Computed values

Q: What does r²SCAN+rVV10 give for the silver tin selenide Ag3Sn3Se8 (space group R-3m, no. 166)?
A: The ΔEf is -0.30 eV atom⁻¹.

Q: What does optB86b-vdW give for the bismuth magnesium telluride Bi4MgTe7 (space group P-3m1, no. 164)?
A: The ΔEf is -0.33 eV atom⁻¹.

Task: estimate the r²SCAN result for Nd3SbO7 (space group Cmcm).
Answer: ΔEf -3.11 eV atom⁻¹

Q: What does r²SCAN give for Sc7Hf28PN35 (space group R3) (no spin)?
A: The ΔEf is -1.87 eV atom⁻¹.